DFT results

Ca3Cu3Si [No. 12]; r²SCAN; real permittivity ε′ at 633 nm: -7.7; ε″(633 nm): 10
Ti6Mn5Ru [No. 71]; r²SCAN; D(E_F): 0.78 per eV per atom
KTlPuCl6 [No. 163]; r2SCAN+rVV10 shifted to the HSE06 gap; n_∞: 1.82; clamped-ion dielectric permittivity ε(∞): 3.31; index of refraction at 589 nm: 1.96; birefringence Δn at long wavelengths: 0.052; Δn at 589 nm: 0.076; threshold energy for direct absorption of 1 per micrometer: 2.16 eV
kononovite (NaMg(SO4)F); r²SCAN; V_zz(F): 4.31 ×10²¹ V/m²; η_Q(F): 0.57